Simulation summary

Formula; Space group; System; Theory; Result
rhombohedral Al2Y4La(10-11) surface; R-3m; d_slab = 13.5 Å; HSE12s; work function 3.1 eV
monoclinic Ti8C2N(001) surface; C2/m; d_slab = 9.0 Å; OFR2; density of states within about 0.2 eV of the Fermi level 1.180 states/eV per atom